DFT results

A neutral missing cobalt atom in MnCoPtZn (F-43m) (32-atom cell) was studied in r2SCAN+rVV10, where its density of states N(E) averaged over approximately EF ± 0.4 eV equals 0.574 states/eV per atom, its spin polarization near the Fermi level equals -32.87 %, its net spin magnetisation per cell equals 40.03 Bohr magnetons and its largest on-site spin moment equals 3.838 Bohr magnetons.
The (11-20) surface of MnPtGe (P-6m2) (10.6 Å film) was studied in PBEsol, where its surface formation energy equals 1.5 J m⁻².